{"formula": "HF/Si(100) at a coverage of 5.1 HF per nm² (starting from the clean p(2×2) buckled-dimer surface)", "case": "recoil ejection of F from the surface, one trajectory with 7.753 eV imparted along the outward normal to the topmost atom, F, held to the surface by 1 F-Si bond, 1.18 nm² surface cell at 0 K", "xc": "r2SCAN molecular dynamics", "potential energy change at 6.31 fs [eV]": 1.58, "potential energy change at 13.71 fs [eV]": 3.29, "potential energy change at 22.51 fs [eV]": 4.50, "potential energy change at 33.01 fs [eV]": 5.41, "potential energy change at 46.51 fs [eV]": 6.13, "potential energy change at 61.51 fs [eV]": 6.36}